DFT results

Within r²SCAN, HfN4Ti3 (C2/m) is found to have a density of states within about 0.4 eV of the Fermi energy of 0.389 states/eV per atom.
The neutral Fe vacancy (Vac_Fe) in Fe3Li2O8V (P6_3mc) (28 atoms per supercell) was studied in GGA-PBEsol, where its density of states within about 0.4 eV of the Fermi energy equals 0.447 states/eV per atom, its spin polarisation near the Fermi level equals -81.91 %, its total spin moment per cell equals 8 μB and its largest on-site spin moment equals 1.460 μB.
Within GGA-PBE, a substitutional Mo impurity at the Bi site (Mo_Bi) (site 2 of 4) in Bi2Se (P-3m1) (12.5% Mo substitution) (remark: doubtful: the run may have ended in a false, metastable or unconverged electronic or spin state) is found to have a density of states within about 0.4 eV of the Fermi energy of 0.707 states/eV per atom, a total spin moment per cell of 0.001 μB and a largest on-site spin moment of 0.001 μB.
A substitutional Sb impurity at the Se site (Sb_Se) (site 1 of 4) in Mo2NbSe8W (Pmm2) (substituted fraction x = 1/16) was studied in rev-vdW-DF2, where its density of states within about 0.4 eV of the Fermi energy equals 0.301 states/eV per atom.
A substitutional La impurity at the Th site (La_Th) in Al2Au2Th (P4/nmm) (25% La substitution) was studied in r2SCAN+D3(BJ)-ATM (remark: doubtful), where its density of states within about 0.4 eV of the Fermi energy equals 0.391 states/eV per atom.
C15 Ir2Y was studied in GGA-PBEsol (remark: doubtful: the average over energy may be far from the value at the Fermi level itself, and can even change the other way), where its density of states within about 0.4 eV of the Fermi energy equals 0.729 states/eV per atom.
GePd2Si (Pmc2_1) was studied in r²SCAN, where its density of states within about 0.4 eV of the Fermi energy equals 0.270 states/eV per atom.
The neutral Sb vacancy (V_Sb) (next to 4 In) in GaIn2Sb3 (P3m1) (24 atoms per supercell) was studied in RPBE (remark: doubtful), where its density of states within about 0.4 eV of the Fermi energy equals 0.171 states/eV per atom.
Within r²SCAN, HfZrCSi (Pmc21) is found to have a density of states within about 0.4 eV of the Fermi energy of 0.262 states/eV per atom.
Within optB88-vdW, a substitutional Na impurity at the K site (Na_K) in Hg2K (Imma) (substituted fraction x = 1/8) is found to have a density of states within about 0.4 eV of the Fermi energy of 0.399 states/eV per atom.
Within GGA-PBE, the neutral Hf vacancy (V_Hf) in HfN3Zr2 (P-3m1) (36 atoms per supercell) is found to have a density of states within about 0.4 eV of the Fermi energy of 0.281 states/eV per atom.
Within GGA-PBE, TiMn2 (P63/mmc) is found to have a density of states within about 0.4 eV of the Fermi energy of 1.334 states/eV per atom.
rock-salt tin monoarsenide (Fm-3m) was studied in SCAN, where its density of states within about 0.4 eV of the Fermi energy equals 0.331 states/eV per atom.
A substitutional Ge impurity at the Tl site (Ge_Tl) in Ca2LiTl (Fm-3m) (substituted fraction x = 1/8) was studied in GGA-PBEsol, where its density of states within about 0.4 eV of the Fermi energy equals 0.505 states/eV per atom.
Within GGA-PBEsol, CuPt (P3m1) is found to have a density of states within about 0.4 eV of the Fermi energy of 0.575 states/eV per atom.
Al2Ga2GePd (R3m) was studied in GGA-PBEsol, where its density of states within about 0.4 eV of the Fermi energy equals 0.325 states/eV per atom.
Within r²SCAN, O substituting for N (site 4 of 4) in WMoN2 (P3m1) (6.25% O) is found to have a density of states within about 0.4 eV of the Fermi energy of 0.395 states/eV per atom.
Within GGA-PBEsol, the neutral Mn vacancy (V_Mn) in FeMnP2 (Pmn2_1) (32 atoms per supercell) is found to have a density of states within about 0.4 eV of the Fermi energy of 0.666 states/eV per atom, a spin polarisation near the Fermi level of -22.20 %, a total spin moment per cell of 6.118 μB and a largest on-site spin moment of 0.804 μB.
Cu2GeSe3 (copper germanium selenide) (Cm) was studied in r²SCAN, where its density of states within about 0.4 eV of the Fermi energy equals 0.194 states/eV per atom.
Within r²SCAN, Ga substituting for B in Ni2B (I4/mcm) (25% Ga) is found to have a density of states within about 0.4 eV of the Fermi energy of 0.671 states/eV per atom.
Within GGA-PBEsol, a neutral vacancy (V_Ge) in Ge (germanium) (I4_1/amd) (biaxially strained by +0.5% in the (001) plane, cell of 32 atoms) is found to have a density of states within about 0.4 eV of the Fermi energy of 0.232 states/eV per atom.
TaSi5C6 (P3m1) was studied in GGA-PBEsol, where its density of states within about 0.4 eV of the Fermi energy equals 0.186 states/eV per atom.
Within LAK, a substitutional Se impurity at the Br site (Se_Br) in Be2BrN2Y (P-6m2) (substituted fraction x = 1/4) (remark: doubtful: the average over energy may be far from the value at the Fermi level itself, and can even change the other way) is found to have a density of states within about 0.4 eV of the Fermi energy of 0.236 states/eV per atom.
The neutral Se vacancy (V_Se) (site 2 of 4) in NbSe8W3 (Pmm2) (24 atoms per supercell) was studied in LDA, where its density of states within about 0.4 eV of the Fermi energy equals 0.211 states/eV per atom.
Within r²SCAN, the neutral O interstitial (O_i) in α-zirconium monosilicide (32 atoms per supercell) is found to have a density of states within about 0.4 eV of the Fermi energy of 0.317 states/eV per atom.
The neutral Si vacancy (V_Si) in fluorite-type cobalt disilicide (Fm-3m) (24 atoms per supercell) was studied in GGA-PBEsol, where its density of states within about 0.4 eV of the Fermi energy equals 0.438 states/eV per atom.
A substitutional Zr impurity at the Ta site (Zr_Ta) (site 1 of 2) in C5Mo2Ta3 (C2/m) (substituted fraction x = 1/9) was studied in LDA, where its density of states within about 0.4 eV of the Fermi energy equals 0.352 states/eV per atom.
Zn substituting for Ge in TiVSiGe (Pm) (under -0.8% of biaxial strain in the (010) plane (on the ordered crystal's own axes), 1 in 6) was studied in GGA-PBEsol, where its density of states within about 0.4 eV of the Fermi energy equals 0.690 states/eV per atom.
A substitutional N impurity at the C site (N_C) (next to 1 Si) in C2GeSi2Sn (P3m1) (25% N substitution) was studied in GGA-PBE (remark: doubtful), where its density of states within about 0.4 eV of the Fermi energy equals 0.143 states/eV per atom.
A substitutional Bi impurity at the Sn site (Bi_Sn) in Ge3Si2Sn (P3m1) (substituted fraction x = 1/4) was studied in LDA, where its density of states within about 0.4 eV of the Fermi energy equals 0.171 states/eV per atom.
RhB (P63/mmc) was studied in r2SCAN+rVV10, where its density of states within about 0.4 eV of the Fermi energy equals 0.124 states/eV per atom.
PtAu2Ga3 (C2) was studied in r²SCAN (remark: doubtful: the k-mesh, or the interpolation on it, may be too coarse), where its density of states within about 0.4 eV of the Fermi energy equals 0.261 states/eV per atom.